DFT results

ωB97M-V/SMD//B3LYP-D4 with 12 explicit outer waters gives [Hf(C₃H₆NO₃)(OH)₃(H₂O)]⁰(aq) (octahedral, singlet, ligand bound by 1 alcohol O and 1 carboxyl O, protonated at amine N; ligand, in any protonation state: L-serinate) a total intrinsic atomic orbital charge on the outer waters of -0.08 e.
ωB97M-V/SMD//B3LYP-D4 with 12 explicit outer waters predicts that [Ge(C₂H₄NO₂)₂(OH)₃]⁻(aq) (octahedral, singlet, ligand bound by 2 amine N and 1 carboxyl O; ligand, in any protonation state: glycinate) has a total intrinsic atomic orbital charge on the outer waters of -0.54 e.
ωB97M-V/SMD//B3LYP-D4 with 12 explicit outer waters predicts that [WO₂(C₉H₆NO)(OH)₂]⁻(aq) (octahedral, singlet, ligand bound by 1 phenolic O and 1 ring N; ligand, in any protonation state: 8-hydroxyquinolinate) has a total intrinsic atomic orbital charge on the outer waters of -0.29 e.
ωB97M-V/SMD//B3LYP-D4 with 12 explicit outer waters gives aqueous [Cd(C2O4)(OH)(H2O)3]⁻ (octahedral, singlet, ligand bound by 2 carboxyl O; ligand, in any protonation state: oxalate) a total intrinsic atomic orbital charge on the outer waters of -0.20 e.